Compound & Symmetry & System & Method & Remark & Fermi contact term for ⁶⁹Ga [MHz] & ⁶⁹Ga anisotropic hyperfine parameter b (A∥ = a + 2b) [MHz] \\
\hline
wurtzite GaN & P6$_3$mc & pair made of As at the N position and the F interstitial, charge 0, spin 1/2, about Cs symmetry, nucleus: Ga with 3 N at 1.93 to 1.94 Å and 1 As at 2.30 Å, 2.3 Å from the atom with the most spin, mean of 2 alike & r2SCAN on HSE06 geometries & this charge is never the stable one; the isotropic part lacks core polarization; in a test radical the isotropic part was over 25% off the all-electron value & -13.1 & 2.36 \\
monoclinic Ga$_2$O$_3$ & - & Ag at the Ga position, charge +1, spin 1/2, on the Ga site with 6 O at a mean 2.00 Å, about C1 symmetry, nucleus: Ga with 6 O at 1.91 to 2.13 Å, 1.95 Å from the atom with the most spin & HSE & the isotropic part lacks core polarization & -44.3 & 0.66 \\
MgO & Fm-3m & pair made of Ga at the Mg position and Ga at the Mg position, charge -1, spin 1/2, about C2h symmetry, nucleus: Ga with 5 O at 2.13 to 2.44 Å, part of the defect and with the most spin, mean of 2 alike & r2SCAN on HSE06 geometries & this charge is never the stable one; the isotropic part lacks core polarization; in a test radical the isotropic part was over 25% off the all-electron value & 5173 & 11.4 \\
zinc-blende GaP & F-43m & pair made of Cd at the Ga position and a missing P atom, charge +1, spin 1/2, about Cs symmetry, nucleus: Ga with 4 P at 2.36 to 2.39 Å, 3.68 Å from the atom with the most spin, mean of 2 alike, the higher in isotropic coupling's size of 2 such & PBEsol on HSE06 geometries & this charge is never the stable one; the isotropic part lacks core polarization & 26.7 & 1.82 \\
diamond cubic Si & - & pair made of a substitutional Ga dopant and the Ni interstitial, charge 0, spin 1/2, about Cs symmetry, nucleus: Ga with 4 Si at 2.36 to 2.55 Å and 1 Ni at 2.37 Å, part of the defect, 2.37 Å from the atom with the most spin & r2SCAN on HSE06 geometries & the isotropic part lacks core polarization; in a test radical the isotropic part was over 25% off the all-electron value & -3.88 & 33.0 \\
zinc-blende GaAs & F-43m & As on Ga's site next to interstitial H, charge 0, spin 1/2, about C3v symmetry, nucleus: Ga with 4 As at 2.45 Å, 6.08 Å from the atom with the most spin, mean of 3 alike & PBEsol on HSE06 geometries & this charge is never the stable one; rough, as it's sensitive to the k-mesh; the isotropic part lacks core polarization & 13.3 & 1.39 \\